K2NaInSb2 (Cmce) was studied in r2SCAN+rVV10 with independent particles and HSE06's gap, where absorption reaches 1 per μm, where its photon energy at which absorption reaches 1 per μm equals 1.40 eV.
K2Sb4S7 (C2/c) was studied in r2SCAN with independent particles and HSE06's gap, where absorption reaches 1 per μm (remark: by direct transitions alone, 0.39 eV above the indirect gap), where its photon energy at which absorption reaches 1 per μm equals 2.24 eV.
CdZn7Se8 (F-43m) was studied in r2SCAN with independent particles and HSE06's gap, where absorption reaches 1 per μm, where its photon energy at which absorption reaches 1 per μm equals 2.18 eV.
Within r2SCAN with independent particles and HSE06's gap, where absorption reaches 1 per μm, SiPN3 (P2_1) (gap: HSE06, wavelength: 589, thickness: 500) (remark: by direct transitions alone, 0.11 eV above the indirect gap) is found to have a photon energy at which absorption reaches 1 per μm of 5.89 eV.
Within an independent-particle absorption spectrum (r2SCAN, shifted to HSE06's gap), La3In2Ga3O12 (Ia-3d) is found to have a photon energy at which absorption reaches 1 per μm of 4.68 eV, a long-wave birefringence by independent particles of 0.000, a spread of the onset of absorption between polarisations of 0.00 eV, a long-wave refractive index by independent particles of 1.92, an electronic permittivity by independent particles of 3.70 and an absorption coefficient at 589 nm of 0.00 per μm.
Ba3SiO5 (I4/mcm) was studied in r2SCAN with independent particles and HSE06's gap, where absorption reaches 1 per μm (remark: 0.54 eV above the gap), where its photon energy at which absorption reaches 1 per μm equals 5.56 eV.
Within r2SCAN with independent particles and HSE06's gap, where absorption reaches 1 per μm, CuPt-type InGaP2 (gap: HSE06, wavelength: 589, thickness: 500) is found to have a photon energy at which absorption reaches 1 per μm of 1.88 eV.
Within r2SCAN+U with independent particles and r2SCAN+U's gap, where absorption reaches 1 per μm, MgV4O10 (P-1) (remark: by direct transitions alone, 0.38 eV above the indirect gap) is found to have a photon energy at which absorption reaches 1 per μm of 1.53 eV.
BaTiOF4 (Pbcm) was studied in r2SCAN with independent particles and HSE06's gap, where absorption reaches 1 per μm, where its photon energy at which absorption reaches 1 per μm equals 5.19 eV.
Within r2SCAN with independent particles and HSE06's gap, where absorption reaches 1 per μm, calcite LuBO3 (R-3c) (gap: HSE06, wavelength: 470, thickness: 500) (remark: by direct transitions alone, 0.43 eV above the indirect gap) is found to have a photon energy at which absorption reaches 1 per μm of 7.43 eV.
Hg2CdTe3 (Imm2) was studied in r2SCAN with independent particles and HSE06's gap, where absorption reaches 1 per μm, where its photon energy at which absorption reaches 1 per μm equals 0.62 eV.
Within r2SCAN with independent particles and HSE06's gap, where absorption reaches 1 per μm, LiMgAlMo3O12 (P-1) is found to have a photon energy at which absorption reaches 1 per μm of 5.39 eV.
BaMn6O12 (C2/m) was studied in an independent-particle absorption spectrum (r2SCAN, shifted to HSE06's gap), where its photon energy at which absorption reaches 1 per μm equals 1.86 eV, its long-wave birefringence by independent particles equals 0.287, its spread of the onset of absorption between polarisations equals 0.10 eV, its long-wave refractive index by independent particles equals 2.64, its electronic permittivity by independent particles equals 6.98 and its limiting solar efficiency of a film 100 nm thick equals 23.3 %.
Within r2SCAN with independent particles and HSE06's gap, where absorption reaches 1 per μm, Y4O4S3 (Amm2) (remark: 0.66 eV above the gap) is found to have a photon energy at which absorption reaches 1 per μm of 3.79 eV.
Ba3W2O9 (C2/c) (gap: HSE06, wavelength: 589, thickness: 500) was studied in r2SCAN with independent particles and HSE06's gap, where absorption reaches 1 per μm, where its photon energy at which absorption reaches 1 per μm equals 4.57 eV.
Within r2SCAN with independent particles and HSE06's gap, where absorption reaches 1 per μm, double perovskite Sr2MgWO6 (I4/m) (gap: own, wavelength: 532, thickness: 500) is found to have a photon energy at which absorption reaches 1 per μm of 4.80 eV.
Within r2SCAN+rVV10 with independent particles and HSE06's gap, where absorption reaches 1 per μm, ε-In2S3 (remark: by direct transitions alone, 0.48 eV above the indirect gap) is found to have a photon energy at which absorption reaches 1 per μm of 1.97 eV.
ZnBeTe2 (P-4m2) was studied in r2SCAN with independent particles and HSE06's gap, where absorption reaches 1 per μm (remark: by direct transitions alone, 0.73 eV above the indirect gap), where its photon energy at which absorption reaches 1 per μm equals 3.09 eV.
Al2Mo3O12 (Pbcn) was studied in r2SCAN with independent particles and HSE06's gap, where absorption reaches 1 per μm (remark: by direct transitions alone, 0.10 eV above the indirect gap), where its photon energy at which absorption reaches 1 per μm equals 5.39 eV.
Cu2HgSiTeS3 (Cm) was studied in r2SCAN+rVV10 with independent particles and HSE06's gap, where absorption reaches 1 per μm (remark: by direct transitions alone, 0.09 eV above the indirect gap), where its photon energy at which absorption reaches 1 per μm equals 1.33 eV.
Within r2SCAN with independent particles and HSE06's gap, where absorption reaches 1 per μm, Ca2Hf3O8 (C2/m) (gap: HSE06, wavelength: 589, thickness: 500) (remark: by direct transitions alone, 0.45 eV above the indirect gap) is found to have a photon energy at which absorption reaches 1 per μm of 6.29 eV.
B1 CaO was studied in r2SCAN with independent particles and HSE06's gap, where absorption reaches 1 per μm (remark: by direct transitions alone, 0.42 eV above the indirect gap), where its photon energy at which absorption reaches 1 per μm equals 5.73 eV.